Calculated properties

titanium (Ti) (P63/mmc, hexagonal), fluorine interstitial at an ⟨a⟩ edge dislocation with {10-10} glide plane, b = 1/3⟨11-20⟩, ξ ∥ [0001], gliding on (1-100), periodic images of the defect 9.2 Å apart along the line | DFT-PBEsol | F nearest-neighbour distance at the dislocation core: 2.14 Å | Löwdin Q(F), core site: -0.40 e | distance of the lowest-energy site from the dislocation core centre: 4.3 Å | excess Voronoi volume of its most stable site in the clean dislocation core: 4.2 %